Computed values

Crystal	Symmetry	Method	Result
C10H8Cl2N2OPb	C2	r²SCAN+rVV10	mean Bader basin volume (N) 12.5 Å³; mean Bader basin volume (H) 6.0 Å³; mean Bader basin volume (Pb) 23.5 Å³; mean Bader basin volume (C) 10.6 Å³; mean Bader basin volume (O) 16.5 Å³; mean Bader basin volume (Cl) 34.0 Å³
Sc3Te2	Pnma, orthorhombic	DFT (r2SCAN)	mean Bader basin volume (Sc) 14.9 Å³; mean Bader basin volume (Te) 37.3 Å³
Tl12O5Se	C2/m	r²SCAN+rVV10	mean Bader basin volume (Tl) 28.3 Å³; mean Bader basin volume (O) 13.2 Å³; mean Bader basin volume (Se) 28.1 Å³
WNi4Ru	Cmmm	DFT (r2SCAN)	mean Bader basin volume (W) 13.0 Å³; mean Bader basin volume (Ni) 10.9 Å³; mean Bader basin volume (Ru) 14.1 Å³
Cu2MgF8	P21/c, monoclinic	DFT (r2SCAN)	mean Bader basin volume (Cu) 8.6 Å³; mean Bader basin volume (Mg) 4.6 Å³; mean Bader basin volume (F) 13.6 Å³
TiNbFeCo	F-43m, cubic	DFT (r2SCAN)	mean Bader basin volume (Ti) 9.9 Å³; mean Bader basin volume (Nb) 14.7 Å³; mean Bader basin volume (Fe) 15.7 Å³; mean Bader basin volume (Co) 15.4 Å³
ScRuPtIn	F-43m, cubic	DFT (r2SCAN)	mean Bader basin volume (Sc) 9.7 Å³; mean Bader basin volume (Ru) 19.4 Å³; mean Bader basin volume (Pt) 22.4 Å³; mean Bader basin volume (In) 15.2 Å³
AgCoSe2	P21/m, monoclinic	DFT (r2SCAN)	mean Bader basin volume (Ag) 25.2 Å³; mean Bader basin volume (Co) 10.2 Å³; mean Bader basin volume (Se) 22.5 Å³
Au4I3Cl	Cmm2, orthorhombic	r²SCAN+rVV10	mean Bader basin volume (Au) 24.0 Å³; mean Bader basin volume (I) 39.1 Å³; mean Bader basin volume (Cl) 27.0 Å³
YMg2Ni9	R-3m, rhombohedral	DFT (r2SCAN)	mean Bader basin volume (Y) 13.8 Å³; mean Bader basin volume (Mg) 5.7 Å³; mean Bader basin volume (Ni) 14.5 Å³
Fe2Co3Pt3	Pmmm, orthorhombic	DFT (r2SCAN)	mean Bader basin volume (Fe) 10.0 Å³; mean Bader basin volume (Co) 10.7 Å³; mean Bader basin volume (Pt) 17.5 Å³
BaYAgS3	Cmcm, orthorhombic	DFT (r2SCAN)	mean Bader basin volume (Ag) 19.0 Å³; mean Bader basin volume (Ba) 26.4 Å³; mean Bader basin volume (Y) 14.5 Å³; mean Bader basin volume (S) 28.9 Å³
CoAlGe	Pnma, orthorhombic	DFT (r2SCAN)	mean Bader basin volume (Co) 16.0 Å³; mean Bader basin volume (Al) 6.8 Å³; mean Bader basin volume (Ge) 19.8 Å³
CaZn3Si	Imma, orthorhombic	DFT (r2SCAN)	mean Bader basin volume (Ca) 14.0 Å³; mean Bader basin volume (Zn) 18.0 Å³; mean Bader basin volume (Si) 22.8 Å³
Mg2Si	Fm-3m, cubic	DFT (r2SCAN)	mean Bader basin volume (Mg) 7.1 Å³; mean Bader basin volume (Si) 49.4 Å³
Bi2AuSe2	P21/m, monoclinic	r²SCAN+rVV10	mean Bader basin volume (Bi) 26.1 Å³; mean Bader basin volume (Au) 25.3 Å³; mean Bader basin volume (Se) 30.9 Å³
LaYAu4	P4/mmm, tetragonal	DFT (r2SCAN)	mean Bader basin volume (La) 20.1 Å³; mean Bader basin volume (Y) 14.5 Å³; mean Bader basin volume (Au) 24.9 Å³
Pt2MnGe	Cmcm, orthorhombic	DFT (r2SCAN)	mean Bader basin volume (Pt) 19.5 Å³; mean Bader basin volume (Mn) 11.0 Å³; mean Bader basin volume (Ge) 12.6 Å³
La2YAg2	P4/mbm, tetragonal	DFT (r2SCAN)	mean Bader basin volume (La) 26.8 Å³; mean Bader basin volume (Y) 27.6 Å³; mean Bader basin volume (Ag) 32.4 Å³
CuAu8In2	C2/m	DFT (r2SCAN)	mean Bader basin volume (Cu) 11.5 Å³; mean Bader basin volume (Au) 19.2 Å³; mean Bader basin volume (In) 15.2 Å³
HgCdSe2	Cm, monoclinic	r²SCAN+rVV10	mean Bader basin volume (Hg) 27.2 Å³; mean Bader basin volume (Cd) 22.3 Å³; mean Bader basin volume (Se) 32.6 Å³
Ti2NiIr	Fmmm	DFT (r2SCAN)	mean Bader basin volume (Ti) 9.6 Å³; mean Bader basin volume (Ni) 15.8 Å³; mean Bader basin volume (Ir) 22.3 Å³
YbAcON	Pca21, orthorhombic	DFT (r2SCAN)	mean Bader basin volume (Yb) 17.3 Å³; mean Bader basin volume (Ac) 26.4 Å³; mean Bader basin volume (O) 17.0 Å³; mean Bader basin volume (N) 20.8 Å³
YPt2Si2	Fmmm, orthorhombic	DFT (r2SCAN)	mean Bader basin volume (Y) 14.8 Å³; mean Bader basin volume (Pt) 21.9 Å³; mean Bader basin volume (Si) 13.6 Å³